First-principles data

Nb₂O₅ with an amorphous structure, one triplet O2 molecule, at one cell's bottleneck, in a ring of 5 Nb and 5 O atoms, centred 2.16 Å from the nearest atom of the undisturbed glass, closest contact O to O 2.47 Å / r2SCAN+rVV10 (remark: a learned potential made the glass; the search can miss sites where the gas takes an electron or reacts) / hop length d over the migration barrier: 7.2 angstrom / largest net atomic displacement in the glass network on barrier crossing: 0.3 angstrom / single-jump Ea from the less stable side (coarser settings): 1.28 eV / single-hop migration barrier from the deeper site (coarser settings): 1.39 eV
GeO₂ with an amorphous structure, one NH3 molecule, bottleneck geometry for a single cell: centre to nearest atom of the empty glass 2.81 Å, shortest guest–glass separation H···O 2.24 Å / r2SCAN+rVV10 (remark: a learned potential made the glass; one of the path's saddles is unconfirmed, so the barrier may be too low; a lower path may be missing) / hop length d over the migration barrier: 2.2 angstrom / largest net atomic displacement in the glass network on barrier crossing: 0.8 angstrom / single-jump Ea from the less stable side (coarser settings): 0.56 eV / single-hop migration barrier from the deeper site (coarser settings): 0.68 eV
Al₂SiO₅ with an amorphous structure, one Kr atom, at one cell's bottleneck, in a ring of 5 Al, 1 Si and 6 O atoms, centred 1.09 Å from the nearest atom of the undisturbed glass, closest contact Kr to Al 2.42 Å / r2SCAN+rVV10 (remark: a learned potential made the glass; bonds of the glass change) / hop length d over the migration barrier: 4.4 angstrom / largest net atomic displacement in the glass network on barrier crossing: 1.6 angstrom / single-jump Ea from the less stable side (coarser settings): 1.44 eV / single-hop migration barrier from the deeper site (coarser settings): 4.05 eV
CaMgSi₂O₆ with an amorphous structure, one triplet O2 molecule, at one cell's bottleneck, in a ring of 2 Ca, 1 Mg, 3 Si and 6 O atoms, centred 1.74 Å from the nearest atom of the undisturbed glass, closest contact O to O 2.30 Å / r2SCAN+rVV10 (remark: a learned potential made the glass; bonds of the glass change; the search can miss sites where the gas takes an electron or reacts; a lower path may be missing) / hop length d over the migration barrier: 3.1 angstrom / largest net atomic displacement in the glass network on barrier crossing: 1.5 angstrom / single-jump Ea from the less stable side (coarser settings): 0.03 eV / single-hop migration barrier from the deeper site (coarser settings): 2.17 eV